Simulation summary

Cu2YBaGe2 [P-3m1, trigonal]
functional: DFT (r2SCAN)
closest Cu–Ge contact distance: 2.51 Å
closest Y–Cu contact distance: 2.94 Å
closest Ba–Ge contact distance: 3.48 Å

moschelite (HgI) [I4/mmm]
functional: r2SCAN + spin-orbit coupling
valence-band spin splitting: 0.00 meV
linear spin-splitting coefficient for holes: 0.00 eV Å
spin splitting of the conduction band: 0.00 meV
SOC-induced spin-splitting parameter α (conduction band): 0.00 eV Å

Ag2Zn2Ga3 [C2/m]
functional: DFT (r2SCAN)
width of the photon-energy range with hyperbolic dispersion: 0.00 eV
⟨ε_2^inter⟩ (800–2500 nm): 63

HgCdGe2O6 [C2/c]
functional: DFT (r2SCAN)
effective mass of holes at 6° to the ab-plane normal: 2.3 m0
hole effective mass at 6° from the a axis: 5.3 m0
hole effective mass along the b axis: 6.3 m0

PbNpP2O8 [R-3, rhombohedral]
functional: r2SCAN+U
Pb 6s orbital occupancy per atom: 2.0
band center ε_6s − E_VBM of occupied Pb states: -5.80 eV
Pb 6p orbital occupancy per atom: 0.7
band center ε_6p − E_VBM of occupied Pb states: -3.37 eV
Np 6d orbital occupancy per atom: 1.3
band center ε_6d − E_VBM of occupied Np states: -4.53 eV

Cm(IO3)3 [P21/c, monoclinic]
functional: DFT (r2SCAN)
absolute local spin moment on curium including SOC: 6.23 μB

double perovskite Sr2AlTaO6 [Fm-3m]
functional: hybrid DFT (HSE06)
theoretical band gap E_g: 5.23 eV

ZrMn2S4 [P4122, tetragonal]
functional: DFT (r2SCAN)
average volume per atom: 20.9 Å³/atom

EuBa2Te3 [P-3m1, trigonal]
functional: r2SCAN+rVV10
net magnetization: 1.17 μ_B/atom

PtCa6Ba2 [Fm-3m, cubic]
functional: DFT (r2SCAN)
imaginary part of the interband dielectric function at 0.5 eV: 77
imaginary part of the interband dielectric function at 0.75 eV: 36
imaginary part of the interband dielectric function at 1 eV: 18
imaginary part of the interband dielectric function at 1.25 eV: 15
imaginary part of the interband dielectric function at 1.5 eV: 12
imaginary part of the interband dielectric function at 2 eV: 9.0

Zn2SiO4-V [Imma]
functional: DFT (r2SCAN)
average QTAIM charge of Zn: 1.39 e
average QTAIM charge of Si: 3.30 e
average QTAIM charge of O: -1.52 e

La2BaGe2S8 [Cc, monoclinic]
functional: r2SCAN + spin-orbit coupling
valence-band spin splitting: 14 meV
linear spin-splitting coefficient for holes: 0.08 eV Å
spin splitting of the conduction band: 0.00 meV